First-principles data

Task: estimate the DFT (r2SCAN) result for a (111)-oriented Zr2Co3Ni4 surface [Fmmm, orthorhombic].
Answer: specific surface energy 2.41 J/m2

Q: What does DFT (r2SCAN) give for Hf2Ta3Si4 [Pnma, orthorhombic]?
A: The ΔEf is -0.80 eV per atom.

Q: What does r²SCAN with independent particles and HSE06's gap, where absorption reaches 1 per μm give for KInO2 [R-3m] (gap: HSE06, wavelength: 589, thickness: 500) (remark: by direct transitions alone, 0.39 eV above the indirect gap)?
A: The photon energy at which the absorption coefficient reaches 1 μm⁻¹ is 4.12 eV.

Q: What does QSGW give for scheelite-type BaWO4 [I41/a]?
A: The QSGW direct band gap is 8.59 eV.

Task: estimate the r²SCAN+U result for Zn16NbW7O32 [C2, monoclinic].
Answer: magnetic moment 0.00 μB/atom

Q: What does DFT (r2SCAN) give for the (20-1) surface of Zr2Ti3Ge4 [P21/c]?
A: The vacuum work function is 4.03 eV.

Q: What does DFT (r2SCAN) give for Y2Si3O9 [P63/mcm, hexagonal]?
A: The calculated lowest direct bandgap is 5.38 eV.

Q: What does DFT (r2SCAN) give for Ni2GaS3 [I-4m2, tetragonal]?
A: The density ρ is 4.54 g/cm^3, the E_compound − E_competing phases is 75 meV/atom, the cohesive energy Ec is 4.04 eV per atom and the total DOS at the Fermi energy is 0.54 per eV per atom.